Calculated properties

Q: What does PET-OMat-S (machine-learned potential) give for Fe4Pt5 [I4/mmm]?
A: The elastic constant C44 is 95.53 GPa, the VRH Poisson's ratio is 0.338, the aggregate compressional wave velocity V_P is 4.292 km s⁻¹, the polycrystalline shear wave velocity is 2.124 km s⁻¹ and the θ_D from elastic constants is 292.7 K.

Task: estimate the MACE-MPA-0 (machine-learned potential) result for Cu₃NiAl₄ [#123].
Answer: elastic constant C44 81.09 GPa, ω_max(Γ) of the simulation cell 323.4 cm^-1 and VRH Poisson's ratio 0.380

Q: What does MACE-MPA-0 (machine-learned potential) give for IrRh2Ni2Al5 [R3m]?
A: The elastic constant C44 is 55.81 GPa and the VRH Poisson's ratio is 0.335.

Task: estimate the SevenNet-l3i5 (machine-learned potential) result for CaLaYAg [#99].
Answer: elastic constant C44 12.35 GPa, VRH Poisson's ratio 0.318, aggregate compressional wave velocity V_P 3.261 km s⁻¹, polycrystalline shear wave velocity 1.686 km s⁻¹ and θ_D from elastic constants 178.2 K

Q: What does PET-OMat-S (machine-learned potential) give for Y₅Bi₄S [#87]?
A: The elastic constant C44 is 20.01 GPa, the VRH Poisson's ratio is 0.267, the aggregate compressional wave velocity V_P is 3.659 km s⁻¹, the polycrystalline shear wave velocity is 2.062 km s⁻¹ and the θ_D from elastic constants is 220.6 K.

Task: estimate the Stillinger-Weber (force field) result for ordered Hg₀.₄Zn₀.₆S₀.₈Se₀.₂ [#119].
Answer: elastic constant C44 28.07 GPa, VRH Poisson's ratio 0.347, aggregate compressional wave velocity V_P 4.369 km s⁻¹, polycrystalline shear wave velocity 2.115 km s⁻¹ and θ_D from elastic constants 250.5 K

Q: What does MACE-MPA-0 (machine-learned potential) give for Ag₂GaBO₄ [#82]?
A: The elastic constant C44 is 35.38 GPa, the VRH Poisson's ratio is 0.384, the aggregate compressional wave velocity V_P is 5.115 km s⁻¹, the polycrystalline shear wave velocity is 2.220 km s⁻¹ and the θ_D from elastic constants is 328.8 K.

Q: What does MACE-MPA-0 (machine-learned potential) give for Ru₃Co₂Ni₂ [#166]?
A: The elastic constant C44 is 123.1 GPa, the VRH Poisson's ratio is 0.269, the aggregate compressional wave velocity V_P is 6.417 km s⁻¹, the polycrystalline shear wave velocity is 3.609 km s⁻¹ and the θ_D from elastic constants is 516.3 K.

Task: estimate the PET-MAD-S 1.6+D3(BJ) (machine-learned potential) result for NbPo₂H [#160].
Answer: elastic constant C44 10.44 GPa and VRH Poisson's ratio 0.264

Q: What does MACE-MPA-0+D3(BJ) (machine-learned potential) give for tetragonal scheelite BiVO4 [I41/a]?
A: The elastic constant C44 is 48.32 GPa, the VRH Poisson's ratio is 0.338, the aggregate compressional wave velocity V_P is 5.384 km s⁻¹, the polycrystalline shear wave velocity is 2.661 km s⁻¹ and the θ_D from elastic constants is 379.6 K.

Task: estimate the MACE-MPA-0 (machine-learned potential) result for Hf₃Ta₄C₇ [#166].
Answer: elastic constant C44 236.7 GPa and VRH Poisson's ratio 0.232

Task: estimate the MACE-MPA-0 (machine-learned potential) result for Hf₂MoSi₂ [#127].
Answer: elastic constant C44 143.0 GPa, VRH Poisson's ratio 0.270, aggregate compressional wave velocity V_P 5.465 km s⁻¹, polycrystalline shear wave velocity 3.069 km s⁻¹ and θ_D from elastic constants 399.0 K

Q: What does MACE-MPA-0 (machine-learned potential) give for ordered Sc₂CS₀.₅Se₀.₅ [#187]?
A: The elastic constant C44 is 82.75 GPa, the VRH Poisson's ratio is 0.223, the aggregate compressional wave velocity V_P is 7.673 km s⁻¹, the polycrystalline shear wave velocity is 4.584 km s⁻¹ and the θ_D from elastic constants is 601.3 K.

Q: What does PET-OMat-S (machine-learned potential) give for Ti₃AsSe₃ [#176]?
A: The elastic constant C44 is 55.51 GPa, the VRH Poisson's ratio is 0.220, the aggregate compressional wave velocity V_P is 4.784 km s⁻¹, the polycrystalline shear wave velocity is 2.865 km s⁻¹ and the θ_D from elastic constants is 336.9 K.

Task: estimate the MACE-MPA-0 (machine-learned potential) result for Hf3RhS6 [R-3].
Answer: elastic constant C44 39.54 GPa, VRH Poisson's ratio 0.273, aggregate compressional wave velocity V_P 4.436 km s⁻¹, polycrystalline shear wave velocity 2.481 km s⁻¹ and θ_D from elastic constants 305.4 K

Task: estimate the MACE-MPA-0 (machine-learned potential) result for TaPt [#123].
Answer: elastic constant C44 134.1 GPa, VRH Poisson's ratio 0.320, aggregate compressional wave velocity V_P 4.653 km s⁻¹, polycrystalline shear wave velocity 2.396 km s⁻¹ and θ_D from elastic constants 314.6 K

Task: estimate the PET-MAD-S 1.6 (machine-learned potential) result for Fr₂AsOF₅ [#107].
Answer: elastic constant C44 4.86 GPa, VRH Poisson's ratio 0.357, aggregate compressional wave velocity V_P 2.421 km s⁻¹, polycrystalline shear wave velocity 1.141 km s⁻¹ and θ_D from elastic constants 138.3 K

Task: estimate the PBEsol result for ZrRhAs [#216].
Answer: elastic constant C44 73.87 GPa, VRH Poisson's ratio 0.331, aggregate compressional wave velocity V_P 5.509 km s⁻¹, polycrystalline shear wave velocity 2.772 km s⁻¹ and θ_D from elastic constants 350.9 K

Task: estimate the PBEsol result for Cs2Na2SeTe [P4mm].
Answer: elastic constant C44 7.11 GPa, VRH Poisson's ratio 0.290, aggregate compressional wave velocity V_P 2.725 km s⁻¹, polycrystalline shear wave velocity 1.483 km s⁻¹ and θ_D from elastic constants 149.4 K

Task: estimate the EAM (force field) result for PtNi₃Cu₂Al₄ [#156].
Answer: elastic constant C44 22.07 GPa, VRH Poisson's ratio 0.403, aggregate compressional wave velocity V_P 4.138 km s⁻¹, polycrystalline shear wave velocity 1.671 km s⁻¹ and θ_D from elastic constants 229.3 K

Q: What does HSE06 give for Al2TeSe4 [I4/m]?
A: The elastic constant C44 is 17.08 GPa, the VRH Poisson's ratio is 0.100, the aggregate compressional wave velocity V_P is 3.160 km s⁻¹, the polycrystalline shear wave velocity is 2.107 km s⁻¹ and the θ_D from elastic constants is 228.8 K.

Q: What does PET-MAD-S 1.6 (machine-learned potential) give for Mg₃Y₃CuGe₂ [#189]?
A: The elastic constant C44 is 64.28 GPa, the VRH Poisson's ratio is 0.194, the aggregate compressional wave velocity V_P is 5.312 km s⁻¹, the polycrystalline shear wave velocity is 3.273 km s⁻¹ and the θ_D from elastic constants is 385.9 K.

Task: estimate the PET-OMat-S (machine-learned potential) result for TiPt₂Al₄ [#166].
Answer: elastic constant C44 57.80 GPa, VRH Poisson's ratio 0.311, aggregate compressional wave velocity V_P 5.229 km s⁻¹, polycrystalline shear wave velocity 2.739 km s⁻¹ and θ_D from elastic constants 362.0 K

Q: What does PET-OMat-S (machine-learned potential) give for CuIn₂AsTe₂ [#119]?
A: The elastic constant C44 is 28.01 GPa, the VRH Poisson's ratio is 0.303, the aggregate compressional wave velocity V_P is 3.584 km s⁻¹, the polycrystalline shear wave velocity is 1.906 km s⁻¹ and the θ_D from elastic constants is 202.6 K.

Task: estimate the SevenNet-l3i5 (machine-learned potential) result for Ba₃La₃YO₉ [#146].
Answer: elastic constant C44 24.82 GPa, ω_max(Γ) of the simulation cell 591.6 cm^-1, energy of mixing ΔE_mix (reference states: Ba₃Y₄O₉ and Ba₃La₄O₉, both in space group R3) 15.00 meV atom⁻¹, VRH Poisson's ratio 0.328, aggregate compressional wave velocity V_P 4.891 km s⁻¹ and polycrystalline shear wave velocity 2.473 km s⁻¹

Task: estimate the PBEsol result for TlAlPo₂ [#140].
Answer: elastic constant C44 19.84 GPa, VRH Poisson's ratio 0.268, aggregate compressional wave velocity V_P 2.381 km s⁻¹, polycrystalline shear wave velocity 1.341 km s⁻¹ and θ_D from elastic constants 140.6 K

Task: estimate the LDA result for Ba₂TeH₂ [#139].
Answer: elastic constant C44 21.63 GPa, VRH Poisson's ratio 0.279, aggregate compressional wave velocity V_P 3.522 km s⁻¹, polycrystalline shear wave velocity 1.950 km s⁻¹ and θ_D from elastic constants 221.8 K

Task: estimate the PET-MAD-S 1.6+D3(BJ) (machine-learned potential) result for Cd4HgS2Se3 [R3m].
Answer: elastic constant C44 12.24 GPa, VRH Poisson's ratio 0.382, aggregate compressional wave velocity V_P 3.542 km s⁻¹, polycrystalline shear wave velocity 1.547 km s⁻¹ and θ_D from elastic constants 173.1 K

Task: estimate the PET-OMAD-S (machine-learned potential) result for dihafnium nitride (Hf₂N) [#164].
Answer: elastic constant C44 75.23 GPa, VRH Poisson's ratio 0.273, aggregate compressional wave velocity V_P 4.614 km s⁻¹, polycrystalline shear wave velocity 2.577 km s⁻¹ and θ_D from elastic constants 345.5 K

Q: What does HSE06 give for Zr2Pt2GeSi [R3m]?
A: The elastic constant C44 is 66.88 GPa, the VRH Poisson's ratio is 0.307, the aggregate compressional wave velocity V_P is 5.195 km s⁻¹, the polycrystalline shear wave velocity is 2.739 km s⁻¹ and the θ_D from elastic constants is 341.1 K.

Task: estimate the PET-MAD-S 1.6 (machine-learned potential) result for ScInAl2N4 [R-3m].
Answer: elastic constant C44 140.4 GPa and VRH Poisson's ratio 0.224

Task: estimate the MACE-MPA-0 (machine-learned potential) result for Hf₆CuTe₂ [#189].
Answer: elastic constant C44 63.40 GPa, VRH Poisson's ratio 0.337, aggregate compressional wave velocity V_P 3.816 km s⁻¹, polycrystalline shear wave velocity 1.893 km s⁻¹ and θ_D from elastic constants 230.2 K